HgBeS₂ (Pna2₁, no. 33) by r²SCAN+rVV10 -> theoretical density 5.97 g/cm^3, energy relative to competing phases 41 meV/atom, cohesive energy per atom 3.39 eV per atom
WMn2B4 (Immm) by r2SCAN -> magnetic moment 0.6 μB/atom